{"formula": "reaction cyclo[C(CH2CH3)(SiH2)CHCHCHCH]* → cyclo[C(CH2CH3)(SiH)CHCHCHCH]* + H* on Ni/Si-terminated NiSi(010) (axes b < a < c)", "xc": "harmonic transition-state theory on rev-vdW-DF2", "remark": "this method missed its lab check on barriers", "log10 k_fwd (s⁻¹) at 200 °C": 10.3, "log10 k_fwd (s⁻¹) at 300 °C": 10.9, "log10 k_fwd (s⁻¹) at 400 °C": 11.2, "log10 of the reverse rate coefficient in s⁻¹ per surface site at 300 °C, for unit coverages of the reacting species": 8.9}